Calculated properties

Formula & System & Method & Remark & Result \\
\hline
amorphous InGaZnO_x (In/Ga/Zn molar ratio 4/2/3) & O atom (neighbours In at 2.01 Å (which has 4 O), In at 2.17 Å (6 O), In at 2.30 Å (6 O), Zn at 2.32 Å (5 O); 2.28 Å from the defect) at an O vacancy (charge +2; the missing O was bonded to 2 In and 1 Zn; nearest metals Zn at 2.0 Å, In at 2.4 Å, In at 2.6 Å, In at 3.1 Å and Zn at 3.1 Å), 1 eV line broadening, absolute energy scale set by the measured peak of ZnO & r2SCAN with a full core hole & not checked against measurements; a learned potential made the glass & O K-edge XANES peak height (absolute cross section, peak 1 of 3) 1.04 Mb; O K-edge absorption cross section at the 2nd of 3 peaks 0.56 Mb; O K-edge absorption cross section at the 3rd of 3 peaks 0.56 Mb \\
amorphous In-Ga-O with In:Ga = 1:1 & O atom (neighbours Ga at 1.84 Å (which has 4 O), Ga at 1.88 Å (5 O), In at 2.24 Å (5 O); 3.86 Å from the defect) at an O vacancy (charge +2; the missing O was bonded to 2 In and 1 Ga; nearest metals In at 2.1 Å, In at 2.7 Å, Ga at 3.0 Å, Ga at 3.1 Å and Ga at 3.2 Å), 1 eV line broadening, absolute energy scale set by the measured peak of ZnO & r2SCAN with half a core hole & not checked against measurements; a learned potential made the glass; includes a lasting rearrangement of the glass & O K-edge XANES peak height (absolute cross section, peak 1 of 2) 1.10 Mb; O K-edge absorption cross section at the 2nd of 2 peaks 1.16 Mb \\
amorphous InGaZnO4 (cooled at 3 K/ps) & O atom (neighbours Ga at 1.85 Å (which has 5 O), Zn at 2.08 Å (4 O), In at 2.16 Å (6 O), In at 2.19 Å (6 O)), defect-free, quenched sample 4, 1 eV broadening, energy scale calibrated to ZnO's measured peak & r2SCAN with a full core hole & not checked against measurements; a learned potential made the glass & O K-edge XANES peak height (absolute cross section, peak 1 of 3) 1.28 Mb; O K-edge absorption cross section at the 2nd of 3 peaks 0.76 Mb; O K-edge absorption cross section at the 3rd of 3 peaks 0.42 Mb \\
amorphous In-Ga-Zn oxide (In:Ga:Zn = 1:1:2) & mean spectrum of 8 random O atoms, defect-free, quenched sample 1, 1 eV broadening, energy scale calibrated to ZnO's measured peak & r2SCAN with a full core hole & not checked against measurements; a learned potential made the glass & oxygen K-shell absorption cross-section σ at the spectrum's only peak 0.92 Mb \\
amorphous In-Ga-Zn oxide (In:Ga:Zn = 1:3:2) & O atom (of a hydroxyl; neighbours Zn at 2.02 Å (which has 4 O), Ga at 2.14 Å (6 O), In at 2.28 Å (5 O); H at 0.972 Å; 0.97 Å from the defect) at interstitial H (charge +1; as a hydroxyl; nearest metals Zn at 2.4 Å, Zn at 2.5 Å, Ga at 2.6 Å, Zn at 2.7 Å and In at 2.7 Å), 1 eV broadening, energy scale calibrated to ZnO's measured peak & LAK with a full core hole on r2SCAN geometries & not checked against measurements; a learned potential made the glass & O K-edge XANES peak height (absolute cross section, peak 1 of 3) 1.23 Mb; O K-edge absorption cross section at the 2nd of 3 peaks 0.91 Mb; O K-edge absorption cross section at the 3rd of 3 peaks 0.56 Mb \\
amorphous InGaZnO_x (In/Ga/Zn molar ratio 2/1/1) & O atom (neighbours Ga at 1.86 Å (which has 4 O), Ga at 1.87 Å (4 O), In at 2.12 Å (6 O)), melt-quench model no. 2, without defects, 1 eV smearing, energy calibration from the experimental ZnO peak position & LAK with a full core hole on r2SCAN geometries & not checked against measurements; a learned potential made the glass & O K-edge XANES peak height (absolute cross section, peak 1 of 3) 0.98 Mb; O K-edge absorption cross section at the 2nd of 3 peaks 1.07 Mb; O K-edge absorption cross section at the 3rd of 3 peaks 0.37 Mb \\
amorphous InGaZnO_x (In/Ga/Zn molar ratio 2/1/2) & O atom (neighbours Ga at 1.82 Å (which has 4 O), Ga at 1.92 Å (5 O), Zn at 1.92 Å (4 O)), melt-quench model no. 1, without defects, 1 eV smearing, energy calibration from the experimental ZnO peak position & LAK with a full core hole on r2SCAN geometries & not checked against measurements; a learned potential made the glass & O K-edge XANES peak height (absolute cross section, peak 1 of 2) 1.11 Mb; O K-edge absorption cross section at the 2nd of 2 peaks 0.83 Mb \\
amorphous InGaZnO_x (In/Ga/Zn molar ratio 5/1/3) & O atom (neighbours In at 2.13 Å (which has 6 O), In at 2.16 Å (5 O), In at 2.27 Å (5 O), In at 2.28 Å (6 O)), melt-quench model no. 4, without defects, 1 eV smearing, energy calibration from the experimental ZnO peak position & r2SCAN with half a core hole & not checked against measurements; a learned potential made the glass & O K-edge XANES peak height (absolute cross section, peak 1 of 2) 1.32 Mb; O K-edge absorption cross section at the 2nd of 2 peaks 1.02 Mb \\
amorphous InGaZnO_x (In/Ga/Zn molar ratio 3/1/2) & O atom (neighbours Ga at 1.91 Å (which has 4 O), In at 2.14 Å (5 O), In at 2.14 Å (5 O); 2.58 Å from the defect) at an O vacancy (charge +2; the missing O was bonded to 3 In; nearest metals In at 2.1 Å, In at 2.2 Å, In at 2.6 Å, In at 2.7 Å and Zn at 3.6 Å), 1 eV line broadening, absolute energy scale set by the measured peak of ZnO & r2SCAN with half a core hole & not checked against measurements; a learned potential made the glass & O K-edge XANES peak height (absolute cross section, peak 1 of 3) 1.24 Mb; O K-edge absorption cross section at the 2nd of 3 peaks 0.87 Mb; O K-edge absorption cross section at the 3rd of 3 peaks 0.61 Mb \\
amorphous In-Ga-O with In:Ga = 3:1 & O atom (neighbours Ga at 1.86 Å (which has 4 O), Ga at 1.88 Å (4 O), In at 2.43 Å (6 O)), melt-quench model no. 2, without defects, 1 eV smearing, energy calibration from the experimental ZnO peak position & LAK with a full core hole on r2SCAN geometries & not checked against measurements; a learned potential made the glass & O K-edge XANES peak height (absolute cross section, peak 1 of 2) 1.13 Mb; O K-edge absorption cross section at the 2nd of 2 peaks 0.61 Mb \\
amorphous In-Ga-Zn oxide (In:Ga:Zn = 1:1:4) & O atom (neighbours Zn at 1.97 Å (which has 4 O), Ga at 1.98 Å (5 O), Zn at 2.01 Å (4 O), Zn at 2.05 Å (4 O)), defect-free, quenched sample 2, 1 eV broadening, energy scale calibrated to ZnO's measured peak & r2SCAN with a full core hole & not checked against measurements; a learned potential made the glass & O K-edge XANES peak height (absolute cross section, peak 1 of 3) 1.01 Mb; O K-edge absorption cross section at the 2nd of 3 peaks 0.83 Mb; O K-edge absorption cross section at the 3rd of 3 peaks 0.76 Mb \\
amorphous InGaZnO_x (In/Ga/Zn molar ratio 4/1/1) & O atom (neighbours Ga at 1.95 Å (which has 5 O), In at 2.15 Å (6 O), In at 2.19 Å (5 O), In at 2.31 Å (6 O)), melt-quench model no. 2, without defects, 1 eV smearing, energy calibration from the experimental ZnO peak position & r2SCAN with a full core hole & not checked against measurements; a learned potential made the glass & O K-edge XANES peak height (absolute cross section, peak 1 of 2) 1.00 Mb; O K-edge absorption cross section at the 2nd of 2 peaks 1.01 Mb \\
amorphous In-Zn oxide (In:Zn = 1:3) & O atom (neighbours In at 2.16 Å (which has 6 O), In at 2.16 Å (6 O), In at 2.18 Å (5 O), In at 2.32 Å (6 O)), defect-free, quenched sample 1, 1 eV broadening, energy scale calibrated to ZnO's measured peak & LAK with a full core hole on r2SCAN geometries & not checked against measurements; a learned potential made the glass & O K-edge XANES peak height (absolute cross section, peak 1 of 3) 0.96 Mb; O K-edge absorption cross section at the 2nd of 3 peaks 0.75 Mb; O K-edge absorption cross section at the 3rd of 3 peaks 0.38 Mb \\
amorphous In-Ga-Zn oxide (In:Ga:Zn = 3:1:1) & O atom (neighbours Ga at 1.87 Å (which has 4 O), Ga at 1.91 Å (4 O), In at 2.22 Å (6 O), In at 2.46 Å (6 O); 2.22 Å from the defect) at an O vacancy (charge +2; the missing O was bonded to 1 In and 2 Ga; nearest metals Ga at 2.0 Å, In at 2.1 Å, Ga at 2.3 Å, Zn at 2.7 Å and In at 3.4 Å), 1 eV broadening, energy scale calibrated to ZnO's measured peak & LAK with a full core hole on r2SCAN geometries & not checked against measurements; a learned potential made the glass & O K-edge XANES peak height (absolute cross section, peak 1 of 2) 1.44 Mb; O K-edge absorption cross section at the 2nd of 2 peaks 0.88 Mb \\
amorphous InGaZnO_x (In/Ga/Zn molar ratio 5/1/6) & O atom (neighbours Zn at 1.95 Å (which has 4 O), Zn at 1.98 Å (4 O), Zn at 1.99 Å (3 O), Zn at 2.00 Å (4 O); 2.34 Å from the defect) at an O vacancy (charge 0; the missing O was bonded to 1 In and 3 Zn; nearest metals In at 1.5 Å, Zn at 1.8 Å, Zn at 1.9 Å, Zn at 2.6 Å and Zn at 3.0 Å), 1 eV line broadening, absolute energy scale set by the measured peak of ZnO & r2SCAN with a full core hole & not checked against measurements; a learned potential made the glass & O K-edge XANES peak height (absolute cross section, peak 1 of 2) 1.20 Mb; O K-edge absorption cross section at the 2nd of 2 peaks 0.43 Mb \\
amorphous In-Ga-Zn oxide (In:Ga:Zn = 1:3:6) & O atom (neighbours Ga at 1.85 Å (which has 4 O), Ga at 1.96 Å (4 O), Zn at 2.05 Å (4 O), Zn at 2.13 Å (5 O)), defect-free, quenched sample 1, 1 eV broadening, energy scale calibrated to ZnO's measured peak & r2SCAN with a full core hole & not checked against measurements; a learned potential made the glass & O K-edge XANES peak height (absolute cross section, peak 1 of 2) 1.34 Mb; O K-edge absorption cross section at the 2nd of 2 peaks 0.34 Mb \\
amorphous InGaZnO_x (In/Ga/Zn molar ratio 1/2/1) & O atom (neighbours Ga at 1.89 Å (which has 4 O), Ga at 1.91 Å (5 O), Zn at 2.14 Å (4 O), In at 2.29 Å (6 O)), melt-quench model no. 3, without defects, 1 eV smearing, energy calibration from the experimental ZnO peak position & r2SCAN with half a core hole & not checked against measurements; a learned potential made the glass & O K-edge XANES peak height (absolute cross section, peak 1 of 4) 1.30 Mb; O K-edge absorption cross section at the 2nd of 4 peaks 0.95 Mb; O K-edge absorption cross section at the 3rd of 4 peaks 0.86 Mb; oxygen K-edge X-ray absorption cross section at peak 4 of 4 0.49 Mb \\
Ga2O3 in the amorphous phase & O atom (neighbours Ga at 1.87 Å (which has 5 O), Ga at 1.96 Å (5 O), Ga at 1.97 Å (5 O)), melt-quench model no. 2, without defects, 1 eV smearing, energy calibration from the experimental ZnO peak position & r2SCAN with half a core hole & not checked against measurements; a learned potential made the glass & O K-edge XANES peak height (absolute cross section, peak 1 of 4) 1.26 Mb; O K-edge absorption cross section at the 2nd of 4 peaks 0.86 Mb; O K-edge absorption cross section at the 3rd of 4 peaks 0.97 Mb; oxygen K-edge X-ray absorption cross section at peak 4 of 4 0.62 Mb \\
amorphous In2O3 & O atom (neighbours In at 2.04 Å (which has 5 O), In at 2.12 Å (6 O), In at 2.13 Å (5 O); 2.6 Å from the defect) at an O vacancy (charge +2; the missing O was bonded to 4 In; nearest metals In at 2.3 Å, In at 2.5 Å, In at 2.5 Å, In at 2.6 Å and In at 3.1 Å), 1 eV broadening, energy scale calibrated to ZnO's measured peak & r2SCAN with half a core hole & not checked against measurements; a learned potential made the glass & O K-edge XANES peak height (absolute cross section, peak 1 of 4) 1.16 Mb; O K-edge absorption cross section at the 2nd of 4 peaks 0.87 Mb; O K-edge absorption cross section at the 3rd of 4 peaks 0.69 Mb; oxygen K-edge X-ray absorption cross section at peak 4 of 4 0.48 Mb \\
amorphous InGaZnO_x (In/Ga/Zn molar ratio 10/1/1) & O atom (neighbours In at 2.11 Å (which has 5 O), In at 2.25 Å (6 O), In at 2.25 Å (5 O), In at 2.30 Å (5 O)), melt-quench model no. 4, without defects, 1 eV smearing, energy calibration from the experimental ZnO peak position & r2SCAN with half a core hole & not checked against measurements; a learned potential made the glass & O K-edge XANES peak height (absolute cross section, peak 1 of 2) 1.32 Mb; O K-edge absorption cross section at the 2nd of 2 peaks 1.03 Mb \\